ωB97M-V/C-PCM//B3LYP-D4 gives the aqueous cleavage of the Ga-O bond of [Ga(OH)3-OSi(OH)3]⁻ (a cluster model of a silicate of Ga) by H2O2 (keeping its O-O bond) (3 additional explicit waters, etchant concentration 1 mol/L, via initial coordination of the entering group to the metal) (remark: this method missed its lab check; includes the metal's uptake of water; the metal may hold too few waters; forms with a further bridge, which can be much lower, were left out) a Gibbs energy of the product complex relative to the separated reactants (25 °C) of 10.9 kJ/mol.

HSE06 on r2SCAN geometries predicts that 4H-SiC (P63mc) at a substitutional B doping level of 7.6×10²⁰/cm³ (1.56% of C lattice sites) (charge-neutral periodic doping, quasicubic site bonded to 4 silicon atoms, cell fixed to the undoped r2SCAN lattice, dopant site symmetry 3m, no spin-orbit interaction) (remark: not checked against measurements; another form is close in energy, and other methods may prefer it; its carriers are neither clearly free nor bound) has a shift of the conduction band edge on doping (aligned at the host's cores) of 0.045 eV, a spectral weight kept by the conduction band edge of 99 %, a share of the conduction band edge on B of 0.5 % and a spin splitting of the conduction band edge (minority minus majority) of 0.006 eV.

r2SCAN gives an O atom (bonded to 2 In, 1 Ga and 1 Zn; 3.03 Å from the defect) at an O vacancy (charge +2; the missing O was bonded to 2 In and 1 Zn; nearest metals In at 2.5 Å, Zn at 2.6 Å, In at 2.7 Å, Ga at 3.3 Å and Ga at 3.6 Å) in amorphous InGaZnO4 with a low mass density of 4.75 g cm⁻³ (remark: not checked against measurements; a learned potential made the glass; the structure isn't a minimum in HSE06; includes a lasting rearrangement of the glass; without the cell's charged background, about 0.2 eV higher per unit of positive charge; with the core hole its sign may differ) an initial-state O 1s binding-energy shift (relative to its element's mean in the defect-free film) of 0.32 eV and an initial-state O 1s binding-energy shift (relative to the same atom without the defect) of 0.04 eV.

r2SCAN with HSE06 band edges gives a Fe(i) center in zinc-blende AlP (dopant-favourable growth limit, μ_Fe − μ_Fe(elemental) = -0.06 eV) (remark: a lower state may be missing; not checked against measurements) a formation energy with Fermi level at valence band top (charge +2) of 0.07 eV, a formation energy with Fermi level at valence band top (charge +1) of 0.69 eV, a formation energy with Fermi level at valence band top (charge 0) of 2.38 eV, a formation energy with Fermi level at valence band top (charge -1) of 4.99 eV and a formation energy with Fermi level in mid gap of 1.83 eV.

r2SCAN+rVV10 gives a free-standing (001) slab of polar orthorhombic (Pca21) ZrO2 with 6 cation layers (polar axis c, with 1 × (O added as a peroxide) on each face per 27 Å² cell, faces named by its polarization as cut) (remark: not checked against measurements; the film left that phase as it relaxed, and what it became depends on the search; rough, as the bare film leaves this phase) an energy change from the bare film (per O added as a peroxide, taking up O2, negative if favorable) of -0.192 eV.

transition-state theory on optB88-vdW//r2SCAN+rVV10 (no better than guessing on published processes) predicts that the initial uptake of tetrakis(tert-butoxo)hafnium after the inhibitor pyridine (100 Pa; a full layer wherever it stays) on bare Cu(111) versus amorphous HfO2 with 6.7 OH per nm² (precursor at 10 Pa) (remark: r2SCAN+rVV10 missed its lab check on sticking probabilities; first steps on ideal surfaces, not a film's selectivity; one patch of a glass that a learned potential made; the limits are for a further step that takes 1 s or no time; this approach missed its lab check on selectivity; uptake on Cu(111) is rough) has a lower limit of log10 of the uptake rate on Cu(111) over that on HfO2 (250 °C) of -4.0, a lower limit of log10 of the uptake rate on Cu(111) over that on HfO2 (350 °C) of -6.5, a upper limit of log10 of the uptake rate on Cu(111) over that on HfO2 (250 °C) of -1.0 and a upper limit of log10 of the uptake rate on Cu(111) over that on HfO2 (350 °C) of -2.1.

HSE06 on r2SCAN geometries predicts that cubic SiC (3C, F-43m) doped with 7.6×10²⁰ cm⁻³ P (1.56% of the Si sites) (periodic dopants in the neutral charge state, lattice vectors of the r2SCAN-relaxed undoped host, spin-orbit effects omitted) (remark: this method missed its lab check) has an optical effective mass (undoped host with as many electrons in rigid bands) of 0.335 m_e and a unscreened plasma energy (undoped host with as many electrons in rigid bands) of 1.76 eV.

ωB97M-V//ωB97X-D3(BJ) predicts that electron-impact cracking of FeH2(CO)4 gas to FeH(CO)4⁺ + H + 2e⁻ (remark: not checked against measurements) has a thermochemical threshold energy at 0 K of 10.44 eV.